First-principles data

InAlPSb (space group P3m1); PBE+D3(BJ); B<sub>0</sub>: 58 GPa